First-principles data

wurtzite copper hydride, neutral O interstitial, Cu-rich limit, 48-atom supercell by PBE+D3(BJ) (remark: doubtful: it includes the strain energy of another functional's geometry) => defect formation enthalpy ΔHf -0.79 eV
Na₂Ti₂Sb₂O (I4/mmm, tetragonal), neutral missing Na atom, pure-element reservoirs, 35-atom supercell by r²SCAN+rVV10 (remark: doubtful: it includes the strain energy of another functional's geometry) => defect formation enthalpy ΔHf 1.13 eV
RuNiAl₂ (P4/mmm, tetragonal), neutral Al antisite on the Ru site, pure-element reservoirs, 32-atom supercell by PET-OMat-S (machine-learned potential) => defect formation enthalpy ΔHf 1.32 eV
Cu₄SbAs (P4mm, tetragonal), neutral missing Cu atom (next to 1 As, 4 Cu and 4 Sb), pure-element reservoirs, 24-atom supercell by GGA-PBEsol (remark: doubtful) => defect formation enthalpy ΔHf 0.06 eV